DFT results

Within DFT-r2SCAN, the InBi2O4F (010) surface (C2/m) (t_film = 5.1 Å) is found to have a specific surface energy of 1.18 J m-2.

Within PET-OMat-S (machine-learned potential), the (10-10) facet of Nb4V2Mo3 intermetallic (P-3m1) (t_film = 3.9 Å) is found to have a specific surface energy of 2.47 J m-2.

Within DFT-r2SCAN, the (110) facet of LaZnAl intermetallic (C2/m) (t_film = 11.8 Å) is found to have a specific surface energy of 1.34 J m-2.

Within DFT (LDA), the RbPS3 (110) surface (Immm) (t_film = 21.4 Å) (remark: doubtful: it includes the strain energy of another functional's geometry) is found to have a specific surface energy of 0.09 J m-2.

The (010) facet of lanthanum cobalt carbide LaCoC2 (Cc) (t_film = 8.1 Å) was studied in AM05 (remark: doubtful: it includes the strain energy of another functional's geometry), where its specific surface energy equals 1.45 J m-2.

Within DFT-HSE06, the (11-20) facet of Ti2Ta2Ru3Cu intermetallic (R3m) (t_film = 10.9 Å) (remark: doubtful: it includes the strain energy of another functional's geometry) is found to have a specific surface energy of 2.35 J m-2.

Within DFT-r2SCAN, the (110) facet of MgScRhZn intermetallic (F-43m) (t_film = 4.5 Å) is found to have a specific surface energy of 1.21 J m-2.

The (100) facet of TaPt intermetallic (Pmma) (t_film = 16.1 Å) was studied in EAM (force field), where its specific surface energy equals 1.78 J m-2.